Computed values

bare W(110), reaction C5H5* → C5H4* + H* (ligand's decomposition on a metal; following CpH → C5H5* + H), 1.13 nm² cell by transition-state theory on rev-vdW-DF2//r2SCAN+rVV10 -> log10 of k in 1/s for the activated step at a temperature of 100 °C 3.1, log10 of k in 1/s for the activated step at a temperature of 200 °C 5.3, log10 of k in 1/s for the activated step at a temperature of 300 °C 6.8, log10 of k in 1/s for the activated step at a temperature of 400 °C 7.8
H-terminated Si(100)-(2×1) with one H per dimer atom, reaction Si-H* + Sb(OEt)3 → Si-Sb(OEt)2* + EtOH (ligand exchange on a hydrogen-ended surface), in-plane supercell area 1.18 nm² by transition-state theory on HSE06-D3(BJ)//r2SCAN+rVV10 (remark: not checked against measurements) -> log10[k(100 °C)/s⁻¹], starting from the adsorbed state 1.6, log10[k(200 °C)/s⁻¹], starting from the adsorbed state 4.0, log10[k(300 °C)/s⁻¹], starting from the adsorbed state 5.5, log10[k(400 °C)/s⁻¹], starting from the adsorbed state 6.6
(100) surface of Si<sub>0.5</sub>Ge<sub>0.5</sub> in the 2×1 reconstruction with one H at each end of every dimer, etch step (*Ge)(*Si)Ge(OH)2 + H2O(g) + H2O(g) → (*Si)Ge(OH)3 + *GeH + H2O(g) (H2O breaking the Ge-Ge back bond, with a second H2O as the proton's relay; once the site has reacted with 1 H2O), at the Ge whose 2.44 Å bond ruptures, initially bound to O at 1.79 and 1.80 Å, Si at 2.40 Å and Ge at 2.44 Å, lateral cell area 1.22 nm² by transition-state theory on HSE06-D3(BJ)//r2SCAN+rVV10 with a ωB97M-V cluster correction (remark: r2SCAN+rVV10 missed its lab check on barriers; one random arrangement of the alloy) -> log base 10 of the per-second reaction rate constant of the adsorbed species at 25 °C -26.4, log base 10 of the per-second reaction rate constant of the adsorbed species at 250 °C -10.2, log base 10 of the per-second reaction rate constant of the adsorbed species at 600 °C -1.5
β-Si<sub>3</sub>N<sub>4</sub>(10-10) with 4.5 × 10¹⁴ NH<sub>2</sub>/cm² and 4.5 × 10¹⁴ NH/cm², etch step (*N)3Si(OH) + H2O(g) + H2O(g) → (*N)2Si(OH)2 + *NH + H2O(g) (H2O breaking the Si-N back bond, with a second H2O as the proton's relay), A<sub>cell</sub> = 1.32 nm² by transition-state theory on HSE06-D3(BJ)//r2SCAN+rVV10 with a ωB97M-V cluster correction (remark: r2SCAN+rVV10 missed its lab check on barriers) -> log base 10 of the per-second reaction rate constant of the adsorbed species at 25 °C -34.7, log base 10 of the per-second reaction rate constant of the adsorbed species at 250 °C -15.0, log base 10 of the per-second reaction rate constant of the adsorbed species at 600 °C -4.5
α-cristobalite SiO2(101) with 4.9 single silanols per nm², etch step (*O)SiF2(CH3) + HF(g) + H2O(g) → *OH + H2O(g) + SiF3(CH3)(g) (HF breaking the last Si-O back bond, with H2O as the proton's relay), 1.63 nm² cell by transition-state theory on HSE06-D3(BJ)//r2SCAN+rVV10 with a CCSD(T) cluster correction (remark: r2SCAN+rVV10 missed its lab check on barriers; the products lie above the transition state) -> log base 10 of the per-second reaction rate constant of the adsorbed species at 25 °C -5.1, log base 10 of the per-second reaction rate constant of the adsorbed species at 250 °C 2.4, log base 10 of the per-second reaction rate constant of the adsorbed species at 600 °C 6.3
slab of Ge(110) whose top-layer atoms are each capped with one F, etch step (*Ge)GeF3 + *Ge-F → *Ge + *Ge + GeF4(g) (GeF4 leaving, with a neighbour's F; once the site has reacted with 2 F2), A<sub>cell</sub> = 1.36 nm² by transition-state theory on rev-vdW-DF2//r2SCAN+rVV10 (remark: r2SCAN+rVV10 missed its lab check on barriers) -> log (base 10) of the elementary rate constant for barrier crossing, in 1/s, at a temperature of 25 °C -0.3, log (base 10) of the elementary rate constant for barrier crossing, in 1/s, at a temperature of 250 °C 5.3, log (base 10) of the elementary rate constant for barrier crossing, in 1/s, at a temperature of 600 °C 8.3
GaP (001) (clean, 2x4 mixed-dimer reconstruction), reaction Ga(C2H5)3(g) → Ga(C2H5)2* + C2H5* (dissociative adsorption; Ga(C2H5)2 goes to the P atom and C2H5 to the Ga atom) at the two atoms of one dimer (bare Ga and bare P), in-plane supercell area 2.36 nm² by transition-state theory on rev-vdW-DF2//r2SCAN+rVV10 (remark: r2SCAN+rVV10 missed its lab check on barriers) -> log10[k(400 °C)/s⁻¹], starting from the adsorbed state 10.0, log10[k(550 °C)/s⁻¹], starting from the adsorbed state 10.6, log10[k(700 °C)/s⁻¹], starting from the adsorbed state 11.0
hydroxylated α-Al<sub>2</sub>O<sub>3</sub>(0001) with 15.3 bridging OH/nm², reaction Ni(CO)4 → Ni(CO)3* + CO (neutral ligand's displacement), in-plane supercell area 1.37 nm² by transition-state theory on HSE06-D3(BJ)//r2SCAN+rVV10 (remark: not checked against measurements) -> log10[k(300 °C)/s⁻¹], starting from the adsorbed state 6.0, log10[k(400 °C)/s⁻¹], starting from the adsorbed state 7.2